formula & symmetry & functional & remark & enthalpy of mixing ΔH_mix from the P4/mmm end members Cs2InBr5 and Rb2InBr5 [meV atom⁻¹] \\
\hline
CsRbInBr5 & Pmmm, no. 47 & WC & doubtful: it includes the strain energy of another functional's geometry & 0.050 \\